Simulation summary

Formula & System & Method & Remark & ¹¹⁵In isotropic hyperfine coupling constant [MHz] & Principal value of A(¹¹⁵In) with the smallest magnitude [MHz] & Second-strongest principal hyperfine coupling to the indium-115 nucleus [MHz] & A_max(¹¹⁵In) (hyperfine principal value of largest magnitude) [MHz] \\
\hline
amorphous InGaZnO₄ with a low mass density of 5.53 g cm⁻³ & In atom (neighbours O at 2.08, 2.09, 2.10, 2.11 and 2.23 Å; nearest metal Zn at 3.12 Å; 4.37 Å from the defect) at an O vacancy holding one H (charge 0; as H on metal; the missing O was bonded to 3 In and 1 Ga; nearest metals Ga at 1.9 Å, In at 2.6 Å, In at 2.6 Å, In at 3.2 Å and Ga at 3.2 Å) & r²SCAN & not checked against measurements; a learned potential made the glass; this method's Ga and In couplings were 30 to 70% too small in two measured radicals; the isotropic part lacks core polarization; this form is never the stable one in HSE06 & 26.6 & 24.9 & 25.1 & 29.7 \\
non-crystalline In–Ga–Zn oxide with [In]:[Ga]:[Zn] = 1:2:1 & In atom (neighbours O at 2.10, 2.11, 2.19, 2.19 and 2.21 Å; nearest metal Ga at 2.88 Å; 2.4 Å from the defect) at an O vacancy holding one H (charge 0; as H on metal; the missing O was bonded to 3 In and 1 Ga; nearest metals Ga at 2.2 Å, In at 2.4 Å, In at 2.5 Å, In at 2.6 Å and Zn at 3.1 Å) & LAK on r²SCAN geometries & not checked against measurements; a learned potential made the glass; it may ionize in a larger cell; the isotropic part lacks core polarization; this form is never the stable one in HSE06 & 202 & 200 & 200 & 206 \\